DFT results

DFT-r2SCAN predicts that YZrCu2 (space group P4/mmm) has a formation enthalpy of -0.15 eV atom⁻¹.
r²SCAN+rVV10 predicts that barium zirconium sulfide (BaZrS<sub>3</sub>) (space group Cc, monoclinic) has a volume of 25.5 Å^3/atom.
DFT-HSE06 gives Ga<sub>6</sub>Sr<sub>5</sub>O<sub>14</sub> (space group P2<sub>1</sub>/c, monoclinic) a theoretical E<sub>g</sub> of 4.76 eV.
r²SCAN + spin-orbit coupling predicts that HfSc<sub>2</sub>CaO<sub>6</sub> (space group R3, rhombohedral) has a spin splitting ΔE<sub>VB</sub> of 3 meV, a valence-band spin-splitting coefficient α of 0.06 eV Å and a conduction-band spin splitting of 39 meV.
DFT-r2SCAN gives Zr<sub>4</sub>Sr<sub>4</sub>O<sub>11</sub> (space group P1, triclinic) a band gap E<sub>g</sub> neglecting spin-orbit coupling (r2SCAN) of 0.59 eV.
DFT-r2SCAN gives AlPtLaGe (space group Cmcm, orthorhombic) an elastic constant C<sub>11</sub> of 148 GPa, an elastic constant C<sub>12</sub> of 69.4 GPa, an elastic constant C<sub>13</sub> of 76.0 GPa, an elastic constant C<sub>22</sub> of 159 GPa, an elastic constant C<sub>23</sub> of 104 GPa and an elastic constant C<sub>33</sub> of 137 GPa.
r²SCAN+rVV10 shifted to the HSE06 gap gives ZrY<sub>2</sub>Cs<sub>2</sub>S<sub>6</sub> (space group C2/m, monoclinic) a threshold energy for direct absorption of 1 per micrometer of 3.47 eV, a theoretical offset of the absorption onset above the band gap of 0.65 eV, a threshold energy for direct absorption of 10 per micrometer of 3.61 eV, a direct-transition absorption coefficient α(589 nm) of 0.00 per μm and an ideal solar cell efficiency η (thickness L = 0.5 μm, direct absorption) of 1.3 %.
DFT-HSE06 gives PaSrNaO<sub>4</sub> (space group Imma, orthorhombic) a theoretical E<sub>g</sub> of 5.18 eV.
r²SCAN+U predicts that Ca2MnVO7 (space group Cm) has a nearest-neighbour Mn–O distance of 1.66 Å, a nearest-neighbour V–O distance of 1.69 Å and a nearest-neighbour Ca–O distance of 2.33 Å.
DFT-r2SCAN predicts that BaNi2Ge2 (space group C2/m) has a mean Bader atomic volume of barium of 27.4 Å^3, a mean Bader atomic volume of nickel of 15.2 Å^3 and a mean Bader atomic volume of germanium of 22.5 Å^3.
DFT-r2SCAN predicts that CoMg<sub>2</sub>N<sub>2</sub> (space group C2/m, monoclinic) has a Co 3d orbital occupancy per atom of 7.4, an occupied Co 3d band centre relative to the VBM of -2.48 eV, a N 2p orbital occupancy per atom of 4.8 and an occupied N 2p band centre relative to the VBM of -3.37 eV.
DFT-r2SCAN predicts that Sn<sub>2</sub>Mg<sub>2</sub>Ba (space group P4/nmm, tetragonal) has a mean imaginary dielectric constant ε₂ due to interband transitions at wavelengths of 800 to 2500 nm of 9.8.